Relaxed structures from a DFT study of the reaction CH3CH2I* → CH3CHI* + H* on Ir(111) precovered with 7.8 CO per nm²

They can include metastable forms and reference structures, such as a clean host or a free molecule. Learned potentials proposed many of the starting structures, and made any amorphous part.

A slab (C8Ir96O8), relaxed in rev-vdW-DF2 with the first 64 atoms held:
112
Lattice="10.9144 0 0 -5.4572 9.4522 0 0 0 30" pbc="T T F"
Ir 1.364 0.788 6
Ir 4.093 0.788 6
Ir 6.822 0.788 6
Ir 9.55 0.788 6
Ir 0 3.151 6
Ir 2.729 3.151 6
Ir 5.457 3.151 6
Ir 8.186 3.151 6
Ir -1.364 5.514 6
Ir 1.364 5.514 6
Ir 4.093 5.514 6
Ir 6.822 5.514 6
Ir -2.729 7.877 6
Ir 0 7.877 6
Ir 2.729 7.877 6
Ir 5.457 7.877 6
Ir 0 0 8.228
Ir 2.729 0 8.228
Ir 5.457 0 8.228
Ir 8.186 0 8.228
Ir -1.364 2.363 8.228
Ir 1.364 2.363 8.228
Ir 4.093 2.363 8.228
Ir 6.822 2.363 8.228
Ir -2.729 4.726 8.228
Ir 0 4.726 8.228
Ir 2.729 4.726 8.228
Ir 5.457 4.726 8.228
Ir -4.093 7.089 8.228
Ir -1.364 7.089 8.228
Ir 1.364 7.089 8.228
Ir 4.093 7.089 8.228
Ir 0 1.575 10.456
Ir 2.729 1.575 10.456
Ir 5.457 1.575 10.456
Ir 8.186 1.575 10.456
Ir -1.364 3.938 10.456
Ir 1.364 3.938 10.456
Ir 4.093 3.938 10.456
Ir 6.822 3.938 10.456
Ir -2.729 6.301 10.456
Ir 0 6.301 10.456
Ir 2.729 6.301 10.456
Ir 5.457 6.301 10.456
Ir -4.093 8.665 10.456
Ir -1.364 8.665 10.456
Ir 1.364 8.665 10.456
Ir 4.093 8.665 10.456
Ir 1.364 0.788 12.684
Ir 4.093 0.788 12.684
Ir 6.822 0.788 12.684
Ir 9.55 0.788 12.684
Ir 0 3.151 12.684
Ir 2.729 3.151 12.684
Ir 5.457 3.151 12.684
Ir 8.186 3.151 12.684
Ir -1.364 5.514 12.684
Ir 1.364 5.514 12.684
Ir 4.093 5.514 12.684
Ir 6.822 5.514 12.684
Ir -2.729 7.877 12.684
Ir 0 7.877 12.684
Ir 2.729 7.877 12.684
Ir 5.457 7.877 12.684
Ir 0.018 0.006 14.882
Ir 5.451 0.012 14.91
Ir 8.184 0.021 14.887
Ir 1.368 2.344 14.882
Ir 4.104 2.339 14.912
Ir 6.84 2.365 14.949
Ir 9.546 2.366 14.903
Ir -0.02 4.717 14.887
Ir 2.738 4.706 14.872
Ir 5.486 4.71 14.893
Ir 8.194 4.709 14.949
Ir -4.066 7.091 14.912
Ir -1.378 7.089 14.909
Ir 1.352 7.096 14.874
Ir 4.115 7.091 14.872
Ir -2.713 9.443 14.974
Ir 0.011 1.569 17.031
Ir 1.399 3.97 17.035
Ir 4.064 3.975 17.041
Ir 0.068 6.285 17.04
Ir 2.74 6.295 17.042
Ir 5.411 6.308 17.041
Ir 1.413 8.613 17.04
Ir 4.083 8.619 17.035
Ir 5.467 1.568 17.23
Ir -2.717 6.297 17.229
Ir 8.234 1.517 17.283
Ir 2.702 1.615 17.295
Ir -1.29 3.927 17.284
Ir 6.784 3.96 17.271
Ir -1.313 8.635 17.271
Ir -4.14 8.668 17.296
C 8.443 1.249 19.103
C 5.475 1.562 19.082
C 2.511 1.893 19.113
C -0.951 3.88 19.103
C 6.48 4.135 19.09
C -2.707 6.293 19.082
C -0.954 8.428 19.076
C -4.477 8.693 19.114
O 8.584 1.072 20.236
O 5.48 1.56 20.236
O 2.375 2.065 20.248
O -0.726 3.848 20.236
O 6.259 4.264 20.217
O -2.703 6.289 20.236
O -0.706 8.284 20.196
O -4.694 8.725 20.249
